Crystal & Space group & System & Functional & Result \\
\hline
rhombohedral ordered Mg0.25Hg0.75S & R3m & -1% uniaxial strain along [1-100] & DFT-r2SCAN & V/N 25.2 Å³ per atom \\
CaCo5 & P6/mmm & - & DFT-PBEsol & E_f 0.12 eV per atom \\
rhombohedral Mg3Zn4Se7 & R3m & - & DFT-PBEsol & θD from the mean sound velocity 251.3 K \\
Cu2ZnSnS2Se2 & Fmm2 & - & PET-MAD-S 1.6 (machine-learned potential) & bulk modulus K 66 GPa \\
orthorhombic C4H5NO3 & P212121 & at 1 GPa & r2SCANh & computed band-gap energy 5.50 eV \\
monoclinic La2Au2CuPt3 & Cm & - & vdW-DF3-opt2 & computed band-gap energy 0.00 eV \\
Ti4CoCu3 & I4mm & -1.6% biaxial strain in the (001) plane & DFT-HSE06 & computed band-gap energy 0.00 eV \\
MgZnS2 & P1 & P1 order & DFT-r2SCAN & V/N 21.0 Å³ per atom \\